DFT results

crystal & space group & case & method & remark & result \\
\hline
amorphous In-Ga-Zn-O (In:Ga:Zn = 2:3:1) & - & In atom (bonded to 6 O at 2.09 to 2.26 Å), defect-free, quenched sample 2 & HSE06 on r2SCAN geometries & such values missed their lab check, which had only other elements; a learned potential made the glass & ¹¹⁵In NQCC (C_Q) -52 MHz \\
gaseous CF3OO & - & name: trifluoromethylperoxyl radical & binary-encounter-Bethe (BEB) theory on Hartree-Fock orbitals with an ωB97M-V threshold & not checked against measurements & electron-impact total ionization cross section (TICS) at 15 eV 0.0714 Å²; electron-impact total ionization cross section (TICS) at 20 eV 0.429 Å²; electron-impact total ionization cross section (TICS) at 30 eV 2.17 Å²; electron-impact total ionization cross section (TICS) at 50 eV 4.56 Å²; electron-impact total ionization cross section (TICS) at 70 eV 5.71 Å²; electron-impact total ionization cross section (TICS) at 100 eV 6.36 Å² \\
reaction AlH(dmap)* → AlH* + dmap* on Al/Ni-terminated NiAl(110) & - & dmap: 1-dimethylamino-2-propoxide & harmonic transition-state theory on RPBE//rev-vdW-DF2 & - & base-10 logarithm of the forward reaction rate constant in s⁻¹ at 200 °C -3.7; base-10 logarithm of the forward reaction rate constant in s⁻¹ at 300 °C -0.7; base-10 logarithm of the forward reaction rate constant in s⁻¹ at 400 °C 1.5; log10 of the reverse rate constant in s⁻¹ at 300 °C, per site at unit coverages 8.9 \\
InGaZnO$_4$ & P2/m & Zn-Zn pair (Zn$_\text{Ga}$–Zn$_\text{Ga}$), Ga and Zn ordered in rows, charge 0, spin 1, about C2h symmetry, nucleus: In with 6 O at 2.16 to 2.21 Å, 3.27 Å from the atom with the most spin, mean of 2 alike & DD-PBE0 on HSE06 geometries & - & quadrupolar coupling constant C$_Q$ of ¹¹⁵In 180 MHz; spin-up minus spin-down electron count in the atom's Voronoi cell -0.002 electrons \\